We ran r2SCAN+D3(BJ) on indium(III) telluride in Cmc21 (+0.5% biaxial strain in the (001) plane) and found that its strain energy E_s is 0.266 meV atom⁻¹ and its mean in-plane normal stress in the tension-positive convention is 0.272 GPa.

When Fe6Co2Pt3Ni in Amm2 (+0.75% biaxial strain in the (100) plane) is calculated with SevenNet-l3i5 (machine-learned potential), the strain energy E_s is 0.989 meV atom⁻¹ and the mean in-plane normal stress in the tension-positive convention is 1.612 GPa.

When CrF6 in R-3 (+0.75% biaxial strain in the (11-20) plane) is calculated with r2SCAN+rVV10, the strain energy E_s is -0.236 meV atom⁻¹ and the mean in-plane normal stress in the tension-positive convention is 0.353 GPa.

We ran r2SCAN on Ba2Ge2AsP3 in C2 (+1.6% uniaxial strain along [001]) and found that its strain energy E_s is 1.581 meV atom⁻¹ and its uniaxial tensile stress (negative in compression) is 1.224 GPa.

We ran CHGNet 0.3.0 (machine-learned potential) on Ni7PtSn8 in P-3m1 (-2.25% uniaxial strain along [1-100], other dimensions held) and found that its strain energy E_s is 3.051 meV atom⁻¹ and its uniaxial tensile stress (negative in compression) is -2.464 GPa.

When Fe3CoPd2Ni6 in P4mm (+1.5% biaxial strain in the (110) plane) is calculated with EAM (force field), the strain energy E_s is 3.716 meV atom⁻¹ and the mean in-plane normal stress in the tension-positive convention is 3.302 GPa.

We ran SevenNet-l3i5+D3(BJ) (machine-learned potential) on orthorhombic calcium zirconate (+2.4% biaxial strain in the (010) plane, other dimensions held) and found that its strain energy E_s is 17.33 meV atom⁻¹ and its mean in-plane normal stress in the tension-positive convention is 8.408 GPa.

We ran r2SCAN on Ba2SrAl2SnO9 in P-3m1 (+2.25% biaxial strain in the (0001) plane) (remark: doubtful) and found that its strain energy E_s is 11.52 meV atom⁻¹.

We ran PET-OMat-S (machine-learned potential) on Sm4SbSe3 in I4/mmm (-1% biaxial strain in the (001) plane) and found that its strain energy E_s is 3.153 meV atom⁻¹ and its mean in-plane normal stress in the tension-positive convention is -1.906 GPa.

We ran PBEsol on In2GaAlSb4 in Amm2 (-0.5% biaxial strain in the (001) plane) and found that its strain energy E_s is 0.360 meV atom⁻¹ and its mean in-plane normal stress in the tension-positive convention is -0.346 GPa.

We ran PET-OMat-S (machine-learned potential) on Pb3GeO8 in P2 (-1.5% biaxial strain in the (001) plane) and found that its strain energy E_s is 3.618 meV atom⁻¹ and its mean in-plane normal stress in the tension-positive convention is -3.003 GPa.

When Nb6MoPd in I4/mmm (-1.5% biaxial strain in the (110) plane, other dimensions held) is calculated with MACE-MPA-0 (machine-learned potential), the strain energy E_s is 12.11 meV atom⁻¹ and the mean in-plane normal stress in the tension-positive convention is -7.758 GPa.

We ran CHGNet 0.3.0 (machine-learned potential) on zinc oxide in R3m (-2% biaxial strain in the (10-10) plane) and found that its strain energy E_s is 4.475 meV atom⁻¹ and its mean in-plane normal stress in the tension-positive convention is -2.884 GPa.

We ran CHGNet 0.3.0 (machine-learned potential) on MgHf4TiNi6 in Imm2 (+1% biaxial strain in the (001) plane, other dimensions held) and found that its strain energy E_s is 2.719 meV atom⁻¹ and its mean in-plane normal stress in the tension-positive convention is 2.688 GPa.

When MoPd7 in I4/mmm (-1.5% biaxial strain in the (100) plane) is calculated with GFN1-xTB (tight binding), the strain energy E_s is 3.389 meV atom⁻¹ and the mean in-plane normal stress in the tension-positive convention is -2.518 GPa.

We ran Stillinger-Weber (force field) on Hg2Zn5S7 in I-4m2 (-3% biaxial strain in the (001) plane, other dimensions held) and found that its strain energy E_s is 20.42 meV atom⁻¹ and its mean in-plane normal stress in the tension-positive convention is -5.573 GPa.